First-principles data

β-bismuth ferrite in Pnma
functional: r2SCAN+U
hole effective mass along b: 1.2 mₑ
m_h* (∥ a): 1.5 mₑ
hole mass parallel to the c-axis: 4.4 mₑ

C32H32CuN2O10 in P-1
functional: r2SCAN+rVV10
m_h at 5° to [001]: 36 mₑ

NaTlBeCl4 in P21/m
functional: r2SCAN+rVV10
effective hole mass along the ab-plane normal: 0.76 mₑ
hole effective mass along b: 1.5 mₑ
m_h* (∥ a): 1.6 mₑ

LaAlS3 in Pna21
functional: r2SCAN meta-GGA
hole mass parallel to the c-axis: 2.2 mₑ
m_h* (∥ a): 3.0 mₑ
hole effective mass along b: 8.6 mₑ